Formula	Case	Method	Remark	Result
amorphous InGaZnO4	Ga atom (bonded to 5 O; 3.52 Å from the defect) at interstitial H (charge -1; as a hydroxyl; nearest metals Zn at 2.6 Å, Zn at 2.7 Å, In at 2.7 Å, In at 2.9 Å and Zn at 3.4 Å)	LAK on r²SCAN geometries	such values missed their lab check; a learned potential made the glass; it may ionize in a larger cell; metals trap two of the electrons, and in HSE06 such forms are almost never as stable as charge +1	⁷¹Ga quadrupole coupling C_Q (eQV_zz/h) 16.7 MHz
amorphous In-Ga-Zn oxide (In:Ga:Zn = 1:3:2)	Ga atom (bonded to 5 O at 1.84 to 1.99 Å), defect-free, quenched sample 3	HSE06 on r²SCAN geometries	such values missed their lab check; a learned potential made the glass; the sign means little, as η is near 1	⁷¹Ga quadrupole coupling C_Q (eQV_zz/h) -7.2 MHz
amorphous Ga2O3	Ga atom (bonded to 4 O; to 5 O without the defect; 2.12 Å from the defect) at an O vacancy (charge 0; the missing O was bonded to 4 Ga; nearest metals Ga at 1.4 Å, Ga at 2.0 Å, Ga at 2.1 Å, Ga at 2.2 Å and Ga at 3.4 Å)	r²SCAN	such values missed their lab check; a learned potential made the glass	⁷¹Ga quadrupole coupling C_Q (eQV_zz/h) -17.6 MHz; η (EFG) 0.66